Calculated properties

At the r²SCAN+rVV10 level, a-Al2O3-HfO2-SiO2 (molar ratio 36.1:39.5:24.5) (remark: a learned potential made the glass; this method failed its lab check; its conductivities tend to be low) shows a Allen-Feldman thermal conductivity (100 K) of 0.379 W/(m K), a Allen-Feldman thermal conductivity (150 K) of 0.567 W/(m K), a Allen-Feldman thermal conductivity (200 K) of 0.714 W/(m K), a Allen-Feldman thermal conductivity (250 K) of 0.825 W/(m K), a Allen-Feldman thermal conductivity (400 K) of 1.01 W/(m K) and a Allen-Feldman thermal conductivity (500 K) of 1.08 W/(m K).